First-principles data

formula; space group; system; experimental value; method; remark; result
monoclinic hafnia(100) surface; C2/m, #12; 18.9 Å slab; bulk HfO2 (monoclinic, P21/c): band gap = 5.7 eV; DFT-PBE; -; calculated electronic band gap 3.52 eV
millerite (NiS); R3m; (11-20) surface, 9.4 Å film; -; optB86b-vdW; -; work function 5.46 eV
KO3Br; R3m; (11-20) surface, 11.8 Å film; -; PBEsol+D3; doubtful: it includes the strain energy of another functional's geometry; surface energy per unit area 0.37 J m-2
hexagonal Cu1 Na2 S4 Ti1; P-6m2, #187; Nb_Ti defect, on 1 of 4 sublattice sites; -; PET-MAD-S 1.6 (machine-learned potential); -; ΔE_sub 0.62 eV